{"formula": "Ga2CrS2Cl2", "sg": "Cm", "xc": "r²SCAN", "magnetic moment per atom [μ_B/atom]": 0.00}
{"formula": "ordered CsI0.75Cl0.25", "sg": "P4/mmm", "xc": "r²SCAN", "magnetic moment per atom [μ_B/atom]": 0.00}